Formula & Symmetry & System & Functional & min. optical phonon freq. at Γ (imag. as negative) [cm^-1] \\
\hline
rhombohedral SnPd$_2$Ca & R$\bar{3}$m & - & PET-OMat-S (machine-learned potential) & 72.06 \\
tetragonal Rb$_2$TeBr$_4$ & I4/mmm & keeping the Rb$_2$SeBr$_4$ lattice & optB88-vdW & 18.76 \\
tetragonal Ru$_2$YGeSi & I4mm & biaxially strained by +3% in the (001) plane, cell otherwise fixed & r²SCAN & 110.4 \\
orthorhombic AlSc$_2$BiN$_4$ & Pmmm & - & PBEsol & -209.2 \\
monoclinic MgCu$_2$SiSeTe$_3$ & Cm & - & PBEsol & 44.68 \\
tetragonal GaHg$_2$AgTe$_4$ & I$\bar{4}$2m & - & WC & 13.79 \\
cubic Sc$_4$PSe$_3$ & Pm$\bar{3}$m & under biaxial strain of +1% in the (111) plane & PBEsol & 71.66 \\
orthorhombic La$_3$As$_2$Te & Immm & - & HSE06 & 69.86 \\